Calculated properties

Task: estimate the HISS result for Ta9MoNb2C6 (space group No. 156) (middle impurity pair) (remark: doubtful: it includes the strain energy of another functional's geometry).
Answer: interaction energy of the pair (negative for attraction) -0.154 eV

Task: estimate the PBEsol result for the (11-20) RbMoTeO6 surface (space group No. 149) (slab thickness = 8.0 Å).
Answer: work function 7.08 eV

Q: What does r2SCAN give for a neutral Ge monovacancy (VGe) in GeBrAt (space group No. 156) (27-atom supercell, referenced to the pure elements) (remark: doubtful: it includes the strain energy of another functional's geometry)?
A: The formation energy is 1.18 eV.

Q: What does PET-OMAD-S (machine-learned potential) give for a neutral Mg monovacancy (VMg) (next to 3 Au, 1 Mg and 12 Zn) in Mg3AuZn8 (space group No. 8) (36-atom supercell, referenced to the pure elements)?
A: The formation energy is 1.13 eV.

Q: What does MACE-MPA-0 (machine-learned potential) give for a W-on-Ge substitution (WGe) in chalcopyrite ZnGeP2 (sublattice concentration 1/10)?
A: The substitution energy is 1.32 eV.

Task: estimate the PBEsol result for Sc2RhZn (space group No. 225).
Answer: density of states within about 0.2 eV of the Fermi level 0.605 states/eV per atom, mean Fermi velocity 5.391 10⁵ m/s, shear modulus (Hill average) 39.73 GPa, Young's modulus (Hill average) 106.9 GPa, elastic constant C11 157.1 GPa and elastic constant C12 94.48 GPa

Task: estimate the r2SCAN+SOC result for Hg substituting for Ga in Ca3Pt4Ga4 (space group I-42m) (1 in 12) (remark: doubtful: it includes the strain energy of another functional's geometry).
Answer: substitution energy 1.20 eV

Task: estimate the r2SCAN result for a slab model of the (100) surface of Ca2MgPt2 (ca. 9 Å thick, outermost calcium exchanged for barium) (remark: doubtful).
Answer: density of states within about 0.2 eV of the Fermi level 0.432 states/eV per atom

Q: What does AM05 give for the (11-20) TaTi2SiC4 surface (space group No. 156) (slab thickness = 4.9 Å)?
A: The density of states within about 0.2 eV of the Fermi level is 0.198 states/eV per atom.

Q: What does SCAN give for a Hg-on-Cu substitution (HgCu) in stannite-type Cu2ZnSnS4 (sublattice concentration 1/8) (remark: doubtful: it includes the strain energy of another functional's geometry)?
A: The substitution energy is 1.54 eV.

Q: What does PBEsol give for a Ga-on-Ge substitution (GaGe) in ScAgGe (space group No. 187) (sublattice concentration 1/12)?
A: The substitution energy is 0.04 eV.

Q: What does evGW0@r2SCAN give for a Nb-on-Ag substitution (NbAg) (site 2 of 2) in Ag3AsS4 (space group No. 31) (sublattice concentration 1/12) (remark: doubtful)?
A: The computed widest gap near the Fermi level is 0.728 eV.

Task: estimate the r2SCAN+SOC result for the (311) fluorite-type RaF2 surface (slab thickness = 9.5 Å).
Answer: electron affinity 0.91 eV

Task: estimate the optB88-vdW result for IrCo5Ni4 (space group No. 156).
Answer: density of states within about 0.4 eV of the Fermi level 1.254 states/eV per atom, spin polarisation near the Fermi level -49.86 % and largest spin moment on one atom 1.657 μB

Task: estimate the r2SCAN result for the (110) surface of Ta2WC3 (space group I4/mmm) (8.8 Å film).
Answer: work function 3.77 eV

Q: What does WC give for Ge substituting for Al (site 1 of 3) in GaAl5N5P (space group R3) (1 in 10) (remark: doubtful: the moment doesn't fit the electron count, so bands are partly filled on this k-mesh)?
A: The net spin moment of the cell is 0.637 μB and the largest spin moment on one atom is 0.157 μB.

Task: estimate the PBEsol+D3 result for the (001) CsHg2GaTe4 surface (space group No. 23) (slab thickness = 18.9 Å).
Answer: electron affinity 3.90 eV

Task: estimate the GAM result for a (100) film of WPt2Ni (about 10 Å thick ({110} on the underlying tetragonal axes)).
Answer: density of states within about 0.2 eV of the Fermi level 0.764 states/eV per atom

Task: estimate the SevenNet-0 (machine-learned potential) result for the (110) surface of Mg2V2O7 (space group C2/m) (10.1 Å film).
Answer: surface energy 0.52 J/m2

Q: What does LDA give for the (100) CdZn4S5 surface (space group No. 44) (slab thickness = 7.7 Å)?
A: The ionization energy is 6.31 eV.

Q: What does PBEsol give for Sn substituting for In (site 1 of 2) in ScInO3 (space group R3) (1 in 8)?
A: The computed widest gap near the Fermi level is 2.725 eV and the computed gap between filled and empty levels is 0.000 eV.

Task: estimate the HSE06 result for a Mo-on-Zr substitution (MoZr) in ZrPdAg (space group No. 129) (sublattice concentration 1/8).
Answer: density of states within about 0.4 eV of the Fermi level 0.336 states/eV per atom

Q: What does LDA give for the (11-20) surface of Ba2NH (space group P-3m1) (7.7 Å film) (remark: doubtful: it includes the strain energy of another functional's geometry)?
A: The surface energy is 0.64 J/m2.

Q: What does r2SCAN0 give for TlAgSnFCl5 (space group No. 44) (remark: doubtful: it includes the strain energy of another functional's geometry)?
A: The energy of mixing from Tl2SnFCl5 and Ag2SnFCl5 in the I4mm structure is 7.979 meV/atom.